hexagonal VOs3B8 (space group P63/mmc, hexagonal) by PBEsol -> electron-phonon resistivity at 300 K 10.8 μΩ-cm
monoclinic Ca3Rh (space group C2/m, monoclinic) by r²SCAN -> electron-phonon resistivity at 300 K 19.5 μΩ-cm
cubic HfMoTc2 (space group Fm-3m, cubic) by r²SCAN -> electron-phonon resistivity at 300 K 14.8 μΩ-cm
orthorhombic NbGaSi (space group Cmcm, orthorhombic) by PBEsol -> electron-phonon resistivity at 300 K 16.5 μΩ-cm